First-principles data

The recoil ejection of AlF from the surface of reconstructed OH-terminated amorphous Al2O3 after substitution of OH by F at an areal density of 5.4 nm⁻² (21.57 eV recoil along the outward surface normal applied to AlF as a unit, bridging ligands included, 3 Al-O and 1 F-Al surface bonds, Al 2.24 Å beneath the topmost atom, 1.11 nm² supercell, T = 0 K, single MD trajectory, fragment taken as the kicked atoms with any ligands carried along, less any that detached) was studied in r2SCAN molecular dynamics (remark: a learned potential made the glass), where its normal kinetic energy of the departing fragment at 52.05 fs equals 2.32 eV and its normal kinetic energy of the departing fragment at 75.19 fs equals 0.79 eV.
Within ωB97M-V//ωB97X-D3(BJ), the gas-phase ligand exchange Cu(P(CH3)3)Cp + Al(CH3)3 → Cu(P(CH3)3)(CH3) + Al(CH3)2Cp (remark: not checked against measurements) is found to have a ΔHTS (298 K, singlet, step 1 of 2, vs. separated reactants) of -33.7 kJ mol⁻¹.
I at the S position in wurtzite CdS (at the chemical-potential limit giving the lowest formation energy, Δμ(I) = -1.06 eV, Δμ(S) = -1.57 eV (elemental references)) was studied in r2SCAN+rVV10 with HSE06 band edges (remark: not converged with the cell's size; not checked against measurements), where its defect formation energy ΔHD,q (q = +1, EF = EV) equals -1.34 eV and its energy of defect formation with the Fermi level at the gap centre equals -0.23 eV.
Within BEEF-vdW on rev-vdW-DF2 geometries, an ordered monolayer of the carboxylic acid C7H5F9O2 (R-COOH → RCOO* + ½ H2, R = 1H,1H,2H,2H-perfluorohexyl) on bare (110)-oriented NiAl surface (remark: not checked against measurements; a small difference, which magnifies errors) is found to have a ΔE_rxn per additional molecule for a coverage change from 2.47 to 2.89 nm⁻² (exothermic if negative) of -2.3 eV and a ΔE_rxn per additional molecule for a coverage change from 2.89 to 3.46 nm⁻² (exothermic if negative) of -1.0 eV.
Within LAK ΔSCF on r2SCAN geometries, an O atom (neighbours Ga at 1.89 Å (which has 4 O), Ga at 1.90 Å (4 O), Ga at 2.02 Å (4 O); 1.98 Å from the defect) at an O vacancy (charge 0; the missing O was bonded to 3 Ga; nearest metals Ga at 1.5 Å, Ga at 1.7 Å, Ga at 1.9 Å, Ga at 3.6 Å and Ga at 3.6 Å) in amorphous indium gallium oxide with an atomic In:Ga ratio of 1:5 (remark: not checked against measurements; a learned potential made the glass) is found to have an O 1s binding energy relative to the average for oxygen in the defect-free film of -0.19 eV.
Within DFT (r2SCAN), an O atom (neighbours Ga at 1.85 Å (which has 4 O), Zn at 1.93 Å (4 O), Zn at 1.98 Å (4 O); 2.48 Å from the defect) at an O vacancy holding one H (charge -1; as H on metal; the missing O was bonded to 2 In and 1 Ga; nearest metals In at 1.9 Å, Ga at 1.9 Å, In at 2.4 Å, Zn at 2.6 Å and Zn at 3.3 Å) in non-crystalline In–Ga–Zn oxide with [In]:[Ga]:[Zn] = 2:1:3 (remark: not checked against measurements; a learned potential made the glass; it may ionize in a larger cell; metals trap two of the electrons, and in HSE06 such forms are almost never as stable as charge +1; without the cell's charged background, about 0.2 eV higher per unit of positive charge; with the core hole its sign may differ) is found to have an initial-state oxygen 1s core-electron binding energy minus its mean value in the film without defects of -0.18 eV and an initial-state O 1s core-level binding energy shift relative to the same atom in the defect-free structure of -0.72 eV.
S at the O position complexed with the Zn vacancy in ZnO (charge -1, spin 1/2, about Cs symmetry, nucleus: Zn with 3 O at 1.95 to 1.96 Å and 1 S at 2.30 Å, 2.3 Å from the atom with the most spin, mean of 2 alike) was studied in DD-PBE0 on HSE06 geometries (remark: this charge is never the stable one), where its CQ(⁶⁷Zn) equals 13.2 MHz and its Voronoi spin population of the atom equals 0.023 electrons.
Within HSE06-D3(BJ) on r2SCAN+rVV10 geometries, one O2 molecule on free-standing graphene with an O_4V_2 defect (a divacancy whose 4 rim atoms are O) (remark: r2SCAN+rVV10 missed its lab check on the few such cases measured; may not be converged; one such state, which may not be the lowest) is found to have an energy with respect to the free gas in the chemisorbed configuration of 0.59 eV.
Within DFT (r2SCAN), an O atom (neighbours Zn at 1.89 Å (which has 4 O), Zn at 1.99 Å (4 O), Zn at 2.01 Å (4 O), In at 2.21 Å (5 O); 3.47 Å from the defect) at an O vacancy holding one H (charge 0; as H on metal; the missing O was bonded to 3 In; nearest metals In at 1.8 Å, In at 2.0 Å, In at 2.2 Å, Zn at 3.1 Å and Zn at 3.3 Å) in amorphous InGaZnO4 with a low mass density of 4.75 g cm⁻³ (remark: a learned potential made the glass; it may ionize in a larger cell; this form is never the stable one in HSE06) is found to have a s-like net spin within the atom's PAW radius of 0.004 electrons and a p contribution to the atom's net spin in its projector augmented-wave (PAW) sphere of 0.032 electrons.
Within PBEsol with spin–orbit coupling + Landauer transport, the Σ41 (540)[001] symmetric tilt grain boundary in fcc Au (remark: the same calculation in r2SCAN missed its lab check; may depend on the cell's size) is found to have a specific resistance of 0.112 fΩ m², a mean electron reflectivity of 9.09 % and a G/A (Landauer) of 0.8144 ×10¹⁵ S/m².
Within DD-PBE0 on HSE06 geometries, Si at the Hf position complexed with Si at the Hf position in HfZrO4 in Pc (polar orthorhombic phase, Hf and Zr in alternate (001) planes, charge +1, spin 1/2, about C1 symmetry, nucleus: Zr with 7 O at 2.05 to 2.66 Å, 2.66 Å from the atom with the most spin) (remark: a lower, rearranged state exists; the isotropic part lacks core polarization) is found to have a ⁹¹Zr dipolar hyperfine term T (A∥ = a_iso + 2T) of 0.16 MHz.
Within RPBE//rev-vdW-DF2, splitting of chemisorbed AlHI into adsorbed AlH and an iodine adatom on Al-terminated Ni2Al3(10-11) (remark: the saddle has no imaginary mode on a rigid slab) is found to have an Ea from the adsorbed reactant of 0.46 eV.
Within LAK on r2SCAN geometries, an O atom (bonded to 2 In and 2 Zn; 3.07 Å from the defect) at interstitial H (charge +1; as a hydroxyl; nearest metals In at 2.5 Å, In at 2.6 Å, Zn at 2.6 Å, In at 2.7 Å and Zn at 2.7 Å) in non-crystalline In–Ga–Zn oxide with [In]:[Ga]:[Zn] = 5:1:3 (remark: such values missed their lab check; a learned potential made the glass) is found to have a NQCC C_Q for ¹⁷O of -2.19 MHz.
Within r2SCAN molecular dynamics, the recoil ejection of SiO from the surface of β-Si3N4(10-10) surface, modified from bare by replacing 2 N with 3 O (3.0 nm⁻²) (outward-normal kick to the whole SiO group incl. shared ligands, 2 Si-N, 1 Si-O and 1 O-Si bonds to the surface, Si 0.88 Å below the highest atom, 1.32 nm² cell, 0 K, one trajectory, 13.9 eV recoil, departing fragment = kicked atoms plus ligands that stayed on them, minus any that broke away) is found to have a total on-site magnetic moment of the departing fragment's atoms at 7.15 fs of 0.00 Bohr magnetons, a total on-site magnetic moment of the departing fragment's atoms at 15.75 fs of 0.00 Bohr magnetons, a total on-site magnetic moment of the departing fragment's atoms at 27.02 fs of 0.00 Bohr magnetons, a total on-site magnetic moment of the departing fragment's atoms at 43.82 fs of 0.00 Bohr magnetons, a total on-site magnetic moment of the departing fragment's atoms at 63.62 fs of 0.00 Bohr magnetons and a total on-site magnetic moment of the departing fragment's atoms at 86.82 fs of 0.00 Bohr magnetons.
the reaction Ir(acac)(CO)2* + O* → Ir(CO)2* + CH3C(O)2CHC(CH3)O* on Ir(111) precovered with 5.0 O per nm² (1.61 nm² cell, acac: acetylacetonate) was studied in rev-vdW-DF2 (remark: this method missed its lab check on clean surfaces' barriers; the barrier may be too high, as the path starts above the reactants' lowest state; only an estimate, as no saddle converged), where its ETS − EIS, with the reactants adsorbed separately as the initial state equals 1.91 eV.
Within DFT-PBEsol, the band of the symmetric C-H stretch of CH2 bonded to C and S (one mode per cell) at the reacting site after the step EtSH → SEt* + H* (EtSH dissociates at a bond to H) on clean Mo(110) (cell area 1.1 nm²) (remark: not checked against measurements; the product may have lower forms) is found to have an IIR per cell (E ⊥ surface) of 0.6 km/mol.
H_i in a-In-W-Zn-O (In:W:Zn = 3:1:2) (structure 1, 155 atoms per cell) was studied in DD-PBE0 (remark: a learned potential made the glass; the activation energy is too high, to judge by measurements on In-Ga-Zn oxides), where its percolation threshold energy for long-range hopping above the most stable site, charge state +1 equals 1.10 eV.
Within rev-vdW-DF2, the reaction CH3CH(CH3)OH* → CH3CH(CH2)OH* + H* on Ru(0001) precovered with 5.9 Cl per nm² (1.02 nm² cell) (remark: this method missed its lab check on clean surfaces' barriers; any barrier to entering the layer is left out) is found to have an apparent activation energy relative to the gas-phase reactant of -0.24 eV.
A Zn atom (bonded to 4 O; 2.54 Å from the defect) at interstitial H (charge +1; as a hydroxyl; nearest metals Zn at 2.4 Å, Zn at 2.5 Å, In at 2.7 Å, In at 2.7 Å and Zn at 3.0 Å) in amorphous indium zinc oxide with an atomic In:Zn ratio of 1:2 was studied in DFT (r2SCAN) (remark: not checked against measurements; a learned potential made the glass; without the cell's charged background, about 0.2 eV higher per unit of positive charge; with the core hole its sign may differ), where its initial-state zinc 1s core-electron binding energy minus its mean value in the film without defects equals 0.12 eV and its initial-state Zn 1s core-level binding energy shift relative to the same atom in the defect-free structure equals 0.35 eV.
Within r2SCAN ΔSCF on r2SCAN+rVV10 geometries, a C atom (in a molecule with no bond to the surface; bonded to 3 H and S) of intact adsorbed MeSO3H on α-cristobalite SiO2(101) slab terminated by 2.4 Me3SiO and 2.4 OH groups per nm² of surface (coverage 0.61 × 10¹⁴ cm⁻²) (remark: not checked against measurements; one of several forms of this termination) is found to have a C 1s core-level shift relative to C bonded to 3 H and S in gas-phase MeSO3H of -1.23 eV, an initial-state part of the C 1s shift (relative to C bonded to 3 H and S in gaseous MeSO3H) of -0.32 eV and a final-state (screening) part of the C 1s shift (relative to C bonded to 3 H and S in gaseous MeSO3H) of -0.91 eV.
Within RPBE, the La adatom on LaSi2(101) (ThSi2-type, Si-terminated) (surface atoms repositioned to the most stable arrangement identified in the cell of the ideal termination) (remark: the same calculation in r2SCAN missed its lab check on pure metals' adatoms; its lowest form is La on Si's site plus Si adatom; a lower path may exist; this form of the face wouldn't be stable in equilibrium) is found to have an energy barrier to migration parallel to [010] of 0.81 eV, a diffusion activation energy parallel to [010], including the defect formation energy, for the stoichiometric crystal at 300 °C of 1.99 eV, an energy of the saddle point for diffusion in the [010] direction with respect to the unreconstructed defect of 0.51 eV, an energy barrier to migration at right angles to [010] of 1.05 eV, a Q⊥ (E_f + Em) for diffusion perpendicular to [010], stoichiometric crystal at 300 °C of 2.23 eV and a saddle-point energy for migration across [010] relative to the path's lowest metastable state of 0.74 eV.
the transformation of SiF3(CH2SiH3) plus H3PO4 into SiH3(CH3) plus SiF3(OP(O)(OH)2) under aqueous conditions (pure water as a continuum only, non-dissociated solutes at 1 mol/L) was studied in ωB97M-V/SMD//B3LYP-D4 (remark: checked against only a few measurements), where its Gibbs free energy of reaction at 25 °C equals -57.2 kJ mol⁻¹ and its change in electronic energy on reaction equals -59.3 kJ mol⁻¹.
Within r2SCAN-D4/SMD//B3LYP-D4, the aqueous oxidation of the Si-Si bond of Si(OH)F-Si on an edge of a ten-atom cage cut from silicon and capped with H, as on a (100) face (a cluster model of silicon) by ClO⁻ (3 further explicit waters, etchant at 1 mol/L, multistep oxidation) (remark: this method missed its lab check; the change with temperature is unreliable; rough, as its top isn't a saddle; only the oxidant's O transfer was searched, and its Cl transfer may be much faster) is found to have a per-bond log10 TST rate (rate in s⁻¹) for 1 M etchant at T = 80 °C of 7.5.
Within transition-state theory with Eckart tunneling on r2SCAN-D4//ωB97X-D3(BJ), the reaction CpRh(CO)2(g) + HBr(g) → RhBr(CO)2(g) + C5H6(g) (remark: the same calculation in ωB97M-V missed its lab check on rates; a lower saddle may exist) is found to have a base-10 logarithm of the limiting high-pressure rate constant k∞ in cm³ molecule⁻¹ s⁻¹ at 100 °C of -24.7, a base-10 logarithm of the limiting high-pressure rate constant k∞ in cm³ molecule⁻¹ s⁻¹ at 200 °C of -22.4, a base-10 logarithm of the limiting high-pressure rate constant k∞ in cm³ molecule⁻¹ s⁻¹ at 300 °C of -20.8 and a base-10 logarithm of the limiting high-pressure rate constant k∞ in cm³ molecule⁻¹ s⁻¹ at 400 °C of -19.8.
Within r2SCAN+rVV10, layered hexagonal (held flat) AlN with O on 6.25% of the anion sites and compensating vacancies on 2.08% of the cation sites (clamped to the wurtzite phase's (0001) plane at -3% biaxial strain, Al47N45O3 cell) (remark: not checked against measurements) is found to have a ΔE relative to the wurtzite film of 656.0 meV per formula unit.
Within DFT (r2SCAN), Co substituting for Ti at the coincidence interface of C54 TiSi2(001) with Ti-terminated TiN(111) (lowest-energy site, 1 solute per 1.38 nm², 7:19 surface-cell match, 4.2° rotation, TiN strained -3.1% and -3.6%, a < b < c setting) (remark: an idealized interface, with no sites tried inside the TiN; the host has moments that may be an artifact; the interface was relaxed in a higher electronic state) is found to have a d_min(Co-Si) at the Co solute of 2.29 Å, a d_min(Co-Ti) at the Co solute of 2.94 Å, a Bader charge of the cobalt solute of -0.79 e, a μ_Hirshfeld(Co solute) of 0.02 Bohr magnetons and a site volume of the Co solute from Voronoi tessellation of 12.9 Å3.
the gas-phase protolysis Cu(iPr-amd) + (CH3)2NNH2 → Cu(CH3N(CH3)NH) + HiPr-amd (HiPr-amd: N,N'-diisopropylacetamidine, iPr-amd: N,N'-diisopropylacetamidinate) was studied in PBE0-D3(BJ)//ωB97X-D3(BJ) (remark: the same calculation in ωB97M-V missed its lab check on transition metals' reaction enthalpies), where its 298 K reaction enthalpy equals 36.4 kJ mol⁻¹.
Within rev-vdW-DF2, an ordered monolayer of the sulfonic acid C6H6O3S (R-SO3H → RSO3* + H*, R = phenyl, H* on a surface anion) on bare tetragonal SrTiO3(001), TiO2-ended (2.2 molecules per nm², 2 per cell) (remark: this kind of calculation missed its lab check; such changes were mostly too negative) is found to have a work function shift ΔΦ on coating (vacuum-level step, excluding band bending) of 0.55 eV.
Within PBEsol ΔSCF on r2SCAN geometries, a Ti atom (bonded to 3 N at 2.01 to 2.09 Å, 2 O at 2.11 to 2.36 Å and 1 F at 2.56 Å; bonded to the added F; in the electrode's outer plane that the polarization points towards) at interstitial F (2.4 Å into the orthorhombic Hf0.5Zr0.5O2 from the electrode's outer plane that the polarization points towards) in a stack of TiN(111)/o-Hf0.5Zr0.5O2/TiN(111) capacitor with 5.6 excess O atoms/nm² (remark: atoms' shifts narrowly missed their lab check; one small model of the interface; the oxide has a head-to-head domain wall) is found to have a Fermi-level-referenced Ti 2p3/2 binding energy (calibrated with one measured line) of 455.35 eV, a ΔEB(Ti 2p) relative to the electrode-interior average without the defect of -0.25 eV, a Ti 2p initial-state shift with respect to the average binding energy in the electrode interior of the defect-free stack of -0.02 eV and a Ti 2p BE shift due to core-hole screening, relative to the mean line inside the electrode with the defect absent of -0.23 eV.
Within HISS, Si3N4/Si(111) interface with a nearby nitrogen vacancy (a-Si3N4 side, 0.8 Å from interface 1, site with 3 Si nearest neighbors) (remark: one site in one model; a metastable level in HSE06; the same calculation in HSE06 missed its lab check) is found to have an energy of the 0/-1 charge transition level above the valence-band maximum of silicon of 1.21 eV.
Within binary-encounter-Bethe (BEB) theory on G0W0 levels//ωB97X-D3(BJ), gaseous CF3OO (name: trifluoromethylperoxyl radical) (remark: this method missed its lab check) is found to have a maximum total ionisation cross section by electron impact of 7.66 Å².
Within rev-vdW-DF2 on r2SCAN+rVV10 geometries, the reaction C=C + HBr → C(Br)-CH of one molecule with one C=C bond in a-C:H with 36 at.% H (modeled as C96H54) (at one 1.35 Å bond picked for a low transition state, with the attacked C bonded to 1 H and 2 C, and the double bond's other C to 1 H and 2 C at angles of 118° and 125° to the bond) (remark: the same calculation in r2SCAN+rVV10 missed its lab check on reaction energies; the glass is a bond-switching model) is found to have a reaction energy relative to the gas-phase molecule and the pristine glass (negative = exothermic) of -0.15 eV.